Simulation summary

1. diamond cubic elemental silicon (Fd-3m), Pt_Si–Hᵢ center, spin-polarized, total moment 0 μB at charge state +1 and 1 μB at charge state 0: HISS (remark: such values missed their lab check) E_em for electron capture at q = +1 (vertical, if radiative) 0.77 eV, vertical photoionization energy for electron emission from charge state 0 1.17 eV, vertical photoluminescence energy for hole capture at charge 0 0.25 eV, vertical optical transition energy for hole ionization at q = +1 0.65 eV
2. orthorhombic Pca2₁ ZrO₂, (101) film, -1% biaxial strain, single domain, axis 1 = long axis, axis 3 ∥ P (fluorite reference): r²SCAN+rVV10 (remark: not checked against measurements) elastic constant C44 91 GPa, elastic constant C55 96 GPa, elastic constant C66 134 GPa
3. a-Al₂O₃ with a surface OH coverage of 7.2 per nm², reaction PH3 → PH2* + H*, cell footprint 1.11 nm²: optB88-vdW//r²SCAN+rVV10 (remark: r2SCAN+rVV10 missed its lab check on barriers; one patch of a glass that a learned potential made; the slab has a lower form) apparent activation energy relative to the separated reactants 1.77 eV
4. cyclo[CCCH₂CH₂CCHCH₂CH]_ads → cyclo[CCCH₂CH₂CCCH₂CH]_ads + H_ads at the ruthenium (0001) surface: rev-vdW-DF2 d_TS(C-H), breaking bond 1.50 Å, TS imaginary mode frequency with a frozen slab (absolute value) 798 1/cm, q_Bader(ads) at the TS -1.01 e, zero-point energy contribution to the forward activation barrier -0.11 eV
5. CH₃CH₂CH(ads) → CH₃CH₂C(ads) + H(ads) on the Ir(211) surface: optB88-vdW//rev-vdW-DF2 (remark: the same calculation in rev-vdW-DF2 missed its lab check) E_TS − E_IS, with the adsorbed reactant as initial state 0.38 eV
6. disordered RuO₂ layer on Ru(0001), with 3.8 OH per nm² (a model of ruthenium's native oxide), butylphosphonic acid adsorbed, cell footprint 1.57 nm²: rev-vdW-DF2//r²SCAN+rVV10 (remark: not checked against measurements; a lower, reacted state exists; its electronic state is in doubt; one patch of a glass that a learned potential made) molecular adsorption energy, E(surface + molecule) − E(surface) − E(molecule) -1.76 eV
7. Lu5Au2Te2 (Cmce), r2SCAN structure, axes b < c < a: DFT (PBEsol) (remark: without dispersion, so weakly bound layers or chains may lie too far apart) ballistic conductance per unit area across the (111) plane 0.258 ×10¹⁵ S/m²
8. one Na atom on a free-standing 1H-MoS₂ sheet missing one complete MoS_6 trigonal prism, initial adsorption site, periodic layer of 74 atoms per supercell: HSE06+rVV10 on r²SCAN+rVV10 geometries HOMO level, with the atom-side vacuum level as zero -5.78 eV, lowest unoccupied level relative to vacuum on the atom side -5.02 eV
9. wurtzite AlN with Mg on 8.33% of the cation sites and Zr on 8.33% of the cation sites, stress-free, one quasi-random Al40Mg4Zr4N48 cell, lowest unconstrained path found for polarization reversal in 48 formula units: HSE06 on r²SCAN+rVV10 geometries (remark: not checked against measurements) ΔE_sw (switching barrier) 78.7 meV per formula unit
10. conversion of [Cu(C₂H₃O₂)(H₂O)] to [Cu(C₂H₃O₂)₂]⁻ in water by uptake of one C₂H₃O₂⁻ anion and loss of H₂O, ligand, in any protonation state: acetate: ωB97M-V/SMD//B3LYP-D4 with no outer waters (remark: this method missed its lab check; the method's mean absolute error on like measurements is 8.1 log units) binding constant expressed as log10 K at 25 °C 5.2, standard Gibbs free energy change for the reaction at 25 °C -29.6 kJ/mol
11. AlMe2Cl adsorbed on α-cristobalite SiO2(101) with 2.4 OSiMe3 and 2.4 OH per nm², intact molecule, surface coverage 0.61 nm^-2: HSE06-D3//r²SCAN+rVV10 (remark: not checked against measurements; distant slab atoms move, so it may depend on the cell's size; one of several forms of this termination; counts from the monomer, though the vapour can be largely dimers) adsorption energy, negative when adsorption is favourable -1.22 eV
12. SiH2Br2 adsorbed on Si-terminated TaSi2(10-12): detailed balance with unit sticking on r²SCAN+rVV10//rev-vdW-DF2 (remark: the same calculation in rev-vdW-DF2 missed its lab check on binding energies; some starts fell apart, so it may be short-lived) log₁₀ of the desorption rate coefficient in s⁻¹ at 200 °C 6.6, log₁₀ of the desorption rate coefficient in s⁻¹ at 300 °C 8.4, log₁₀ of the desorption rate coefficient in s⁻¹ at 400 °C 9.6
13. amorphous In-Ga-Zn-O (In:Ga:Zn = 10:1:1), In atom (bonded to 6 O at 2.09 to 2.42 Å), defect-free quenched configuration #1: r2SCAN meta-GGA (remark: such values missed their lab check, which had only other elements; a learned potential made the glass) ¹¹⁵In nuclear quadrupole coupling constant (C_Q) 115 MHz, EFG asymmetry parameter η 0.60
14. ZB ZnO containing 25% cadmium (cation basis), cell and ions relaxed to zero stress, single Zn₃₆Cd₁₂O₄₈ SQS cell: r²SCAN+rVV10 effective coordination number (ECN) of Zn 4.0, mean interatomic distance from Zn to its bonded neighbors 1.972 Å, effective coordination number (ECN) of Cd 4.0, mean interatomic distance from Cd to its bonded neighbors 2.173 Å, effective coordination number (ECN) of O 3.8, mean interatomic distance from O to its bonded neighbors 2.003 Å
15. indium gallium zinc oxide (InGaZnO₄) (P2/m), Mg_Zn–V_Zn center, Ga and Zn ordered in rows, charge -1, spin 1/2, about C1 symmetry, nucleus: Mg with 5 O at 1.98 to 2.09 Å, part of the defect, 4.02 Å from the atom with the most spin: HSE06 hybrid DFT (remark: this charge is never the stable one; the isotropic part lacks core polarization) isotropic hyperfine constant a(²⁵Mg) 0.02 MHz, ²⁵Mg axial hyperfine parameter b (A∥ = a + 2b) -0.06 MHz
16. TiN(111) capped by 1 ML O in the next-layer N positions, with one in three O bearing H, reaction O-H* + Zr(NMe2)4 → O-Zr(NMe2)3* + HNMe2 (Zr(NMe2)4 = tetrakis(dimethylamido)zirconium), 0.93 nm² periodic slab, gas held at 10 Pa: transition-state theory on rev-vdW-DF2//r²SCAN+rVV10 (remark: this method missed its lab check on sticking probabilities; a lower, reacted state exists; from a constrained structure, not a true saddle; with estimated vibrations) log10 of net reaction events per site per second at 150 °C, disregarding competing reactions 4.2, log10 of net reaction events per site per second at 250 °C, disregarding competing reactions 4.1, log10 of net reaction events per site per second at 350 °C, disregarding competing reactions 4.1, log10 of net reaction events per site per second at 450 °C, disregarding competing reactions 4.0